HSE gives ZnS(110) (F-43m)/CuCl(110) (F-43m) (remark: not checked against measurements) a band offset VBM(film) − VBM(substrate) of -1.05 eV and a band offset CBM(film) − CBM(substrate) of 0.00 eV. r²SCAN+rVV10 with HSE06 band edges predicts that Ia-3 La2O3(110) on P-3m1 BaMg2Bi2(10-11) has a band offset VBM(film) − VBM(substrate) of -3.81 eV and a band offset CBM(film) − CBM(substrate) of 0.53 eV. r²SCAN+rVV10 with HSE06 band edges predicts that P42/nmc HgI2(001) on P21/c ZrO2(110) has a band offset VBM(film) − VBM(substrate) of 0.51 eV and a band offset CBM(film) − CBM(substrate) of -2.92 eV. r²SCAN+rVV10 with HSE06 band edges gives BaTiO3(11-20) (R3m)/NiFe2O4(100) (Imma) [spinel (110)] a band offset VBM(film) − VBM(substrate) of -1.07 eV and a band offset CBM(film) − CBM(substrate) of 0.08 eV. r²SCAN+rVV10 with HSE06 band edges gives Ag2O3(010) (Fdd2)/NiBr2(0001) (R-3m) a band offset VBM(film) − VBM(substrate) of 0.24 eV and a band offset CBM(film) − CBM(substrate) of -1.34 eV. r²SCAN+rVV10 with HSE06 band edges predicts that RuIn3(101) (P4_2/mnm)/RbAu(110) (Pm-3m) has a band offset VBM(film) − VBM(substrate) of 0.28 eV and a band offset CBM(film) − CBM(substrate) of 0.66 eV. r²SCAN+rVV10 with HSE06 band edges gives CaS(100) (Fm-3m)/Pb2O3(10-1) (P2_1/c) a band offset VBM(film) − VBM(substrate) of 0.59 eV and a band offset CBM(film) − CBM(substrate) of 2.00 eV. r²SCAN+rVV10 with HSE06 band edges gives Nb2O5(100) (C2/c)/AgAlTe2(101) (I-42d) a band offset VBM(film) − VBM(substrate) of -3.55 eV and a band offset CBM(film) − CBM(substrate) of -1.40 eV. r²SCAN+rVV10 with HSE06 band edges gives CaMg2N2(0001) (P-3m1)/SrO(100) (Fm-3m) a band offset VBM(film) − VBM(substrate) of 2.27 eV and a band offset CBM(film) − CBM(substrate) of 0.80 eV. HSE gives F-43m ZnTe(110) on F-43m InP(110) a band offset VBM(film) − VBM(substrate) of 0.33 eV. r²SCAN+rVV10 with HSE06 band edges predicts that Pnma PrScO3(100) on Fd-3m ZnAl2O4(110) (remark: 4f levels left out) has a band offset VBM(film) − VBM(substrate) of 0.00 eV and a band offset CBM(film) − CBM(substrate) of 0.02 eV. r²SCAN+rVV10 predicts that MgGeP2(110) (I-42d)/AgAlSe2(110) (I-42d), fit 2 (remark: this method missed its lab check) has a band offset VBM(film) − VBM(substrate) of 0.22 eV and a band offset CBM(film) − CBM(substrate) of 0.13 eV. r²SCAN+rVV10 with HSE06 band edges predicts that Pm-3m K3OI(100) on I-4 ZnGa2S4(100) has a band offset VBM(film) − VBM(substrate) of 1.83 eV and a band offset CBM(film) − CBM(substrate) of 0.61 eV. r²SCAN+rVV10 with HSE06 band edges predicts that I-42d SiO2(110) on P42/nmc ZrO2(001) has a band offset VBM(film) − VBM(substrate) of -0.80 eV and a band offset CBM(film) − CBM(substrate) of 1.34 eV. r²SCAN+rVV10 with HSE06 band edges predicts that MgF2(100) (P4_2/mnm)/CaMg2Bi2(10-11) (P-3m1) has a band offset VBM(film) − VBM(substrate) of -8.05 eV and a band offset CBM(film) − CBM(substrate) of 1.01 eV. r²SCAN+rVV10 with HSE06 band edges gives BN(0001) (P6_3/mmc)/GeS(100) (Pnma) a band offset VBM(film) − VBM(substrate) of -1.57 eV and a band offset CBM(film) − CBM(substrate) of 2.26 eV.